[r2SCAN0] Ga2Al2P3As in No. 156: calculated E_g = 2.9 eV